Calculations on diffusion of the interstitial H along the coincidence interface of RuAl(110) with O-terminated α-quartz SiO2(0001) (matched at 10:6 surface cells, rotated by 0°, SiO2 strained by 1.1% and -1%) with r2SCAN (remark: this method missed its lab check; an idealized interface; some host atoms leave their sites in the lowest form; the host has moments that may be an artifact; not relaxed in its magnetic state; the interface was relaxed in a higher electronic state) yield a segregation energy from the same defect in bulk RuAl (negative if bound) of -1.17 eV.